compound & symmetry & method & reflectivity for light of wavelength 450 nm [%] & reflectivity for light of wavelength 550 nm [%] & reflectivity for light of wavelength 633 nm [%] & reflectivity for light of wavelength 650 nm [%] \\
\hline
HfPt9Sn2 & P4/mmm, no. 123 & DFT-r2SCAN & 59 & 61 & 58 & 56 \\